Simulation summary

## the reaction HBr* → Br* + H* on Mo(110)
rev-vdW-DF2 results
remark: the saddle is mainly another motion than the bond's breaking
Br-H bond length in the transition state (breaking bond): 1.47 angstrom
imaginary frequency of the transition state (magnitude, rigid slab): 225 cm⁻¹
q_Bader(ads) at the TS: -0.02 e
ZPE difference between transition state and initial state: -0.02 eV